| Crystal | Symmetry | System | Functional | Remark | Result |
|---|---|---|---|---|---|
| BaMgAsBr | P4/nmm | - | HSE06 | - | lowest optical phonon frequency at Γ (imaginary shown as negative) 41.65 1/cm |
| SeOF₂ | P2₁/m | at 2 GPa | rVV10 | - | lowest optical phonon frequency at Γ (imaginary shown as negative) 77.92 1/cm |
| TiCoGe | P6₃/mmc | - | HISS | doubtful: a missing or small moment may come from starting with too little spin, or none | lowest optical phonon frequency at Γ (imaginary shown as negative) 131.5 1/cm |
| Y3GaAlSb5 | R3m | - | PET-OMAD-S (machine-learned potential) | - | lowest optical phonon frequency at Γ (imaginary shown as negative) -33.84 1/cm |
| CdSnZn₂Te₄ | I4̄ | uniaxial [001] strain of +0.75% | r2SCAN | - | lowest optical phonon frequency at Γ (imaginary shown as negative) 28.48 1/cm |
| CaNiSe2 | Cmcm | - | HSEsol | - | lowest optical phonon frequency at Γ (imaginary shown as negative) -124.7 1/cm |
| CaCu₂Sn | R3̄m | lattice fixed to that of CaPd₂Sn | PET-MAD-S 1.6 (machine-learned potential) | - | lowest optical phonon frequency at Γ (imaginary shown as negative) 32.30 1/cm |
| In₃GaAl₂P₆ | P4̄m2 | - | PET-OMAD-S+D3(BJ) (machine-learned potential) | - | lowest optical phonon frequency at Γ (imaginary shown as negative) 48.79 1/cm; κl,avg (300 K) 29.43 W/mK; κph(300 K) perpendicular to the c axis 33.03 W/mK; κL,c(300 K) 22.23 W/mK; direction-averaged lattice contribution to the thermal conductivity at 300 K with every element isotopically pure 29.64 W/mK |
| Ac2Lu2Te5S | Cm | -0.8% biaxial strain in the (010) plane | r2SCAN | - | lowest optical phonon frequency at Γ (imaginary shown as negative) 39.18 1/cm |
| LaBS₃ | C2/m | - | PET-OMAD-S (machine-learned potential) | - | lowest optical phonon frequency at Γ (imaginary shown as negative) 61.94 1/cm |
| LaSc₂Ga₃ | P4/mmm | (001) plane strained biaxially by -1.6% | PET-OMAD-S (machine-learned potential) | - | lowest optical phonon frequency at Γ (imaginary shown as negative) 80.39 1/cm |
| CuGaSe₂ | Pm | at 0.5 GPa | rVV10 | - | lowest optical phonon frequency at Γ (imaginary shown as negative) -25.12 1/cm |
| W | Pm3̄n | (001) plane strained biaxially by +0.75% | GFN1-xTB (tight binding) | - | lowest optical phonon frequency at Γ (imaginary shown as negative) 38.81 1/cm |
| PO₂ | Im3̄ | - | HSE06+D3(BJ) | - | lowest optical phonon frequency at Γ (imaginary shown as negative) 58.22 1/cm |
| AlB2-type MgB₂ | P6/mmm | - | LDA | - | lowest optical phonon frequency at Γ (imaginary shown as negative) 347.4 1/cm |
| Ca₂AuP | Fm3̄m | - | PBEsol | - | lowest optical phonon frequency at Γ (imaginary shown as negative) 81.81 1/cm |